At the PET-OMat-S (machine-learned potential) level, Y₂Pt₂Ni (space group Immm, No. 71) shows a volume per atom of 20.0 Å³ per atom. According to DFT-PBEsol, MgHg2ZnTe4 (space group R3m) has an incompressibility of 42 GPa.